Computed values

Task: estimate the HISS result for ditantalum silicide (P-3m1) (under biaxial strain of -1% in the (10-10) plane).
Answer: DOS within ~0.2 eV of EF 0.223 states/eV per atom, Fermi velocity averaged over the Fermi surface 5.065 10⁵ m/s, E(ε) − E(0) 0.911 meV atom⁻¹ and average in-plane normal stress (+ tensile, − compressive) -1.258 GPa

Q: What does DFT (PBEsol) give for Nd2Ru2GeSi (P4mm) (at 4 GPa)?
A: The DOS within ~0.2 eV of EF is 2.410 states/eV per atom, the spin polarization P close to the Fermi level is 70.29 % and the largest atomic spin magnetic moment is 3.275 μB.

Q: What does HISS give for Sr2Ga3Al (P-6m2) (remark: doubtful)?
A: The DOS within ~0.2 eV of EF is 0.384 states/eV per atom.

Q: What does AM05 give for MoAu2Cu (P4/mmm)?
A: The DOS within ~0.2 eV of EF is 0.652 states/eV per atom.

Q: What does DFT (r2SCAN) give for Ga4N2PAs (R3m) (fixed Al4N2PAs cell)?
A: The DOS within ~0.2 eV of EF is 0.058 states/eV per atom.

Task: estimate the optB88-vdW result for diniobium nitride (Pnnm).
Answer: DOS within ~0.2 eV of EF 0.495 states/eV per atom

Task: estimate the BLYP result for In5P2AsN2 (R3m).
Answer: DOS within ~0.2 eV of EF 0.082 states/eV per atom

Task: estimate the r2SCAN+SOC result for Ta2WSiC4 (P3m1) (under biaxial strain of -0.8% in the (0001) plane).
Answer: DOS within ~0.2 eV of EF 0.454 states/eV per atom, E(ε) − E(0) 1.839 meV atom⁻¹ and average in-plane normal stress (+ tensile, − compressive) -2.862 GPa